DFT results

According to GGA-PBE, ordered W0.5Mo0.5O2 [Cmmm, #65] has a formation energy of -1.88 eV per atom. At the PBE+D4 level, Cu2SbI [P3m1] shows a formation energy of 0.02 eV per atom. At the DFT-LDA level, WReSe2Te2 [P3m1, #156] (remark: doubtful: it includes the strain energy of another functional's geometry) shows a formation energy of -0.12 eV per atom. According to GGA-PBEsol, ScRuGe [P-62m, #189] has a formation energy of -0.83 eV per atom. At the GGA-PBE level, Li2LaIn [Fm-3m] shows a formation energy of -0.33 eV per atom. At the GGA-PBE level, MgMnO3 [Pm-3m, #221] shows a formation energy of -1.68 eV per atom. At the GGA-PBEsol level, ordered SnSe0.2Te0.8 [I4/mmm, #139] shows a formation energy of -0.31 eV per atom. At the SCAN level, ordered Hf0.5Zr0.5NbO4 [Amm2, #38] (remark: doubtful: it includes the strain energy of another functional's geometry) shows a formation energy of -3.15 eV per atom. At the SevenNet-l3i5 (machine-learned potential) level, ordered Cd0.5Zn0.5In2O4 [F-43m, #216] shows a formation energy of -1.48 eV per atom. According to rSCAN, HfNbN2 [P4/mmm, #123] (remark: doubtful: it includes the strain energy of another functional's geometry) has a formation energy of -1.53 eV per atom. According to PET-OMat-S (machine-learned potential), Ni3In2PBr [R3m, #160] has a formation energy of -0.24 eV per atom. At the GGA-PBEsol level, D019 Zr3Al shows a formation energy of -0.30 eV per atom.